At the PET-OMat-S (machine-learned potential) level, the (001) surface of Ti2TaNb8 (C2/m) (12.3 Å film) shows a surface energy per unit area of 2.0 J/m^2.

According to DFT-LDA, ScSn2Ge (Cmcm) (remark: doubtful: it includes the strain energy of another functional's geometry) has a formation energy per atom of -0.3 eV atom⁻¹.

According to r²SCAN+D3(BJ), a P-for-Se substitution (P_Se) (site 3 of 5) in ordered WSe₁.₂₅Te₀.₇₅ (P3m1) (6.67% P doping) (remark: doubtful) has a net spin magnetic moment per cell of 0.440 μB and a maximum spin magnetic moment on a single atom of 0.077 μB.

At the DFT-LDA level, an As-for-Sn substitution (As_Sn) in kesterite copper zinc tin selenide (substitution level 1/5) (remark: doubtful) shows a net spin magnetic moment per cell of 0.000 μB and a maximum spin magnetic moment on a single atom of 0.000 μB.